Simulation summary

Within harmonic transition-state theory on rev-vdW-DF2, the reaction Ir(hfac)(a) + O(a) → Ir(CF3C(O)CC(CF3)O)(a) + OH(a) on Ir(100) (hfac: hexafluoroacetylacetonate) (remark: this method missed its lab check on barriers) is found to have a log10 of the forward rate constant in s⁻¹ (200 °C, per site at unit coverages) of 3.8, a log10 of the forward rate constant in s⁻¹ (300 °C, per site at unit coverages) of 5.5, a log10 of the forward rate constant in s⁻¹ (400 °C, per site at unit coverages) of 6.7 and a log10 of the backward rate constant in s⁻¹ (300 °C, per site at unit coverages) of 1.7.
Within PBEsol ΔSCF on r²SCAN geometries, a Ga(As)-S(As) pair in zinc-blende gallium arsenide (space group #216) (charge -1, atom: As with 4 Ga at 2.43 to 2.48 Å, 4.0 Å from the defect) (remark: such values missed their lab check; one k-point can split like atoms by about 0.3 eV) is found to have a core-level As 3d binding-energy shift (relative to the perfect crystal) of -0.35 eV.
Ni at the Σ13 (31-40)[0001] symmetric tilt grain boundary in hcp Ru (one impurity atom per 0.83 nm²) was studied in RPBE (remark: only its sign in r2SCAN was checked against measurements; the host has moments that may be an artifact), where its Rice-Wang change in the work of separation per solute atom (negative if embrittling) (solute left where the cleavage finds it) equals -0.14 eV.
The mean spectrum of 8 random O atoms in amorphous In-Zn mixed oxide with a molar In-to-Zn ratio of 5:1 (no defects, quench #7, broadening = 1 eV, energy calibrated to expt. ZnO peak) was studied in r²SCAN with a full core hole (remark: not checked against measurements; a learned potential made the glass), where its peak cross-section of the O K-edge absorption (1st of 2 peaks) equals 0.95 Mb and its peak cross-section of the O K-edge absorption (2nd of 2 peaks) equals 0.68 Mb.
Within PBE0-D3(BJ)//ωB97X-D3(BJ), the gas-phase ligand exchange Rh(CH2CHCH2)(CO)2 + In(CH3)3 → Rh(CH3)(CO)2 + In(CH2CHCH2)(CH3)2 (remark: not checked against measurements) is found to have a reaction enthalpy at 298 K of 157.2 kJ/mol.
Se on O's site in bixbyite In2O3 (space group Ia-3) (charge +1, spin 1/2, about C1 symmetry, nucleus: O with 4 In at 2.13 to 2.27 Å, 3.19 Å from the atom with the most spin) was studied in PBEsol on HSE06 geometries (remark: this charge is never the stable one), where its isotropic ¹⁷O hyperfine coupling a equals -21.8 MHz, its axial ¹⁷O hyperfine coupling b (A∥ = a + 2b) equals -9.90 MHz, its quadrupole coupling eQVzz/h of ¹⁷O equals -2.11 MHz and its net spin on the atom (in its Voronoi cell) equals 0.065 electrons.
An O atom (bonded to 1 In and 2 Ga; 3.83 Å from the defect) at an O vacancy (charge 0; the missing O was bonded to 1 Ga and 3 Zn; nearest metals Zn at 1.5 Å, Ga at 2.2 Å, Zn at 2.4 Å, Zn at 2.6 Å and Ga at 3.1 Å) in amorphous InGaZnO_x (In/Ga/Zn molar ratio 1/3/6) was studied in r²SCAN (remark: such values missed their lab check; a learned potential made the glass; it may ionize in a larger cell), where its quadrupole coupling C_Q of ¹⁷O equals 4.81 MHz and its field-gradient asymmetry η equals 0.38.
Within r²SCAN+rVV10, polar orthorhombic (Pca21) HfO2 with La on 6.25% of the cation sites and Nb on 6.25% of the cation sites (clamped to the polar phase's (001) plane at +2% biaxial strain, in its own lowest orientation, one quasi-random Hf28La2Nb2O64 cell) (remark: not checked against measurements) is found to have a computed band gap (counting any defect levels) of 3.52 eV.